Simulation summary

[r2SCAN meta-GGA] rhombohedral AlLaO₃, vacancy–H complex (V_Al–Hᵢ), charge -2, C1 symmetry, local vibrational mode: the only one, mainly a stretch of O-H (remark: the structure changed as it relaxed): anharmonic fundamental wavenumber without mode coupling = 3284 cm⁻¹, first overtone ν02 (anharmonic) = 6358 cm⁻¹, anharmonic fundamental wavenumber with deuterium substituted for hydrogen = 2433 cm⁻¹, anharmonic H/D frequency ratio = 1.350, relative frequency shift due to anharmonicity Δν_anh/ν_harm = -5.8 %